Computed values

[r²SCAN+rVV10 shifted to the HSE06 gap] K3 Se3 Zr1 (#12): zero-frequency electronic refractive index = 2.15, high-frequency dielectric constant = 4.60, refractive index n (λ = 589 nm) = 2.23, static electronic birefringence = 0.211, birefringence at a wavelength of 589 nm = 0.310, direct-transition absorption onset at α = 1 × 10⁴ cm⁻¹ = 1.38 eV
[r2SCAN] Ga4 Ta5 (#193): σ_abs/V for a small spherical nanoparticle in water at λ = 400–700 nm = 13 μm²/μm³, σ_abs/V for a small spherical nanoparticle in water at λ = 700–1350 nm = 4.1 μm²/μm³